Calculated properties

Calculations on Zn₂Pd₂Zr₂Mg (No. 12) with r2SCAN yield an occupation n_4d per Zr atom of 3.3, an EF-referenced center of mass of the occupied Zr 4d partial DOS of -1.99 eV, an occupation n_4d per Pd atom of 9.3, an EF-referenced center of mass of the occupied Pd 4d partial DOS of -3.75 eV, an occupation n_3d per Zn atom of 9.9 and an EF-referenced center of mass of the occupied Zn 3d partial DOS of -7.39 eV. Calculations on Ga₂LaCa (No. 123) with r2SCAN yield an occupation n_4p per Ga atom of 2.3 and an EF-referenced center of mass of the occupied Ga 4p partial DOS of -1.46 eV. Calculations on Sn₂La₃Ge₂ (No. 71) with r2SCAN yield an occupation n_5d per La atom of 2.2, an EF-referenced center of mass of the occupied La 5d partial DOS of -1.80 eV, an occupation n_4f per La atom of 0.1, an EF-referenced center of mass of the occupied La 4f partial DOS of -1.43 eV, an occupation n_5s per Sn atom of 1.3 and an EF-referenced center of mass of the occupied Sn 5s partial DOS of -7.33 eV. With r2SCAN+rVV10, we obtain for SnGe2Br6 (P-3m1) an occupation n_5s per Sn atom of 2.0, a band center ε_5s − E_VBM of occupied Sn states of -4.96 eV, an occupation n_5p per Sn atom of 1.5, an occupation n_4s per Ge atom of 2.0, a band center ε_4s − E_VBM of occupied Ge states of -6.34 eV and an occupation n_4p per Ge atom of 1.6. With r2SCAN+rVV10, we obtain for C₁₀H₉N₃O₂S₂ (No. 2) an occupation n_2p per N atom of 3.3, a band center ε_2p − E_VBM of occupied N states of -5.74 eV, an occupation n_3p per S atom of 4.1 and a band center ε_3p − E_VBM of occupied S states of -3.18 eV. Calculations on C₁₁H₁₂Cl₂N₂OS (No. 2) with r2SCAN+rVV10 yield an occupation n_2p per C atom of 2.7, a band center ε_2p − E_VBM of occupied C states of -5.19 eV, an occupation n_1s per H atom of 0.7, a band center ε_1s − E_VBM of occupied H states of -5.66 eV, an occupation n_2p per O atom of 4.6 and a band center ε_2p − E_VBM of occupied O states of -3.98 eV. Calculations on Cs2Li2ZrTe4 (C222) with r2SCAN+rVV10 yield an occupation n_5p per Cs atom of 6.0, a band center ε_5p − E_VBM of occupied Cs states of -8.48 eV, an occupation n_4d per Zr atom of 2.9, an occupation n_5s per Te atom of 1.8, a band center ε_5s − E_VBM of occupied Te states of -10.09 eV and an occupation n_5p per Te atom of 4.9. With r2SCAN, we obtain for ZnPdSrSi₂ (No. 119) an occupation n_4d per Pd atom of 9.4, an EF-referenced center of mass of the occupied Pd 4d partial DOS of -3.48 eV, an occupation n_3d per Zn atom of 9.9, an EF-referenced center of mass of the occupied Zn 3d partial DOS of -7.60 eV, an occupation n_3p per Si atom of 3.5 and an EF-referenced center of mass of the occupied Si 3p partial DOS of -2.96 eV. Calculations on InIrSm (No. 189) with r2SCAN yield an occupation n_5p per In atom of 2.0 and an EF-referenced center of mass of the occupied In 5p partial DOS of -2.85 eV. Calculations on Zn₂UCeSb₂O₂ (No. 99) with r2SCAN yield an occupation n_5d per Ce atom of 1.4, an EF-referenced center of mass of the occupied Ce 5d partial DOS of -5.18 eV, an occupation n_4f per Ce atom of 1.3, an EF-referenced center of mass of the occupied Ce 4f partial DOS of -0.72 eV, an occupation n_6d per U atom of 1.6 and an EF-referenced center of mass of the occupied U 6d partial DOS of -5.24 eV. With r2SCAN, we obtain for MgPd6Cu2 (P42/mnm) an occupation n_4d per Pd atom of 9.4, an EF-referenced center of mass of the occupied Pd 4d partial DOS of -2.53 eV, an occupation n_3d per Cu atom of 9.8 and an EF-referenced center of mass of the occupied Cu 3d partial DOS of -2.08 eV. Calculations on Pb2WO5 (C2/m) with r2SCAN yield an occupation n_2p per O atom of 4.8 and a band center ε_2p − E_VBM of occupied O states of -2.69 eV.